At the r²SCAN+rVV10 and r²SCAN level, molybdic anhydride (Pc) (remark: signs depend on the cell's orientation) shows a piezoelectric strain coefficient (d31) of -76.1 pC/N, a piezoelectric strain coefficient (d32) of 34.6 pC/N, a piezoelectric strain coefficient (d33) of 54.6 pC/N and a piezoelectric strain coefficient (d35) of 5.8 pC/N.